First-principles data

Compound; System; Functional; Remark; Result
diamond (C); point defect W_C, charge 0, spin 1, about Td symmetry, nucleus: C with 4 C at 1.54 to 1.56 Å, 2.96 Å from the atom with the most spin, mean of 12 alike; HSE06; -; "isotropic ¹³C hyperfine coupling a 0.24 MHz; axial ¹³C hyperfine coupling b (A∥ = a + 2b) 0.66 MHz; net spin on the atom (in its Voronoi cell) 0.004 electrons; net p spin on the atom (in its PAW sphere) -0.001 electrons"
4H-SiC; point defect Mo_Si, 4H polytype, charge +1, spin 1/2, on the quasi-cubic site of Si, about Cs symmetry, nucleus: C with 4 Si at 1.88 to 1.89 Å, 4.84 Å from the atom with the most spin, mean of 2 alike; r2SCAN on HSE06 geometries; in a test radical the isotropic part was over 25% off the all-electron value; "isotropic ¹³C hyperfine coupling a 2.86 MHz; axial ¹³C hyperfine coupling b (A∥ = a + 2b) 0.53 MHz"